First-principles data

tetragonal Ca2TiPtO6 [I4/m, No. 87] by evGW0@r²SCAN -> theoretical band gap 2.98 eV
monoclinic HfZr2Se3Te3 [Cm, No. 8] by DFT-PBEsol -> theoretical band gap 0.00 eV
hexagonal Sc2PBi [P63/mmc, No. 194], ε_biax = +1.5% in the (11-20) plane by OFR2 -> theoretical band gap 0.00 eV
tetragonal V2Co [I4/mcm, No. 140], with the lattice vectors of Ta2Co by HSE03 -> theoretical band gap 0.00 eV
monoclinic Sn3S4Se2 [C2/m, No. 12], -3% uniaxial deformation along [010] by mBEEF -> theoretical band gap 1.01 eV
Cs2Li4BiSb [Pmm2] by DFT-HSE06 -> theoretical band gap 1.11 eV
orthorhombic CaTl2Te4 [Cccm, No. 66] by LAK -> theoretical band gap 0.23 eV
rhombohedral RbYTe2 [R-3m, No. 166], with the lattice vectors of RbScTe2 by DFT-HSE06 -> theoretical band gap 1.66 eV
triclinic NiNbVO6 [P1, No. 1] by DFT-r2SCAN -> theoretical band gap 1.83 eV
tetragonal Al5P2As3 [I-4m2, No. 119] by r²SCAN+D4 -> theoretical band gap 1.76 eV
tetragonal Zr2AgAl [P4/mmm, No. 123] by r²SCAN+SOC -> theoretical band gap 0.00 eV
monoclinic Cd4SO3 [Cm, No. 8] by DFT-HSE06 -> theoretical band gap 0.82 eV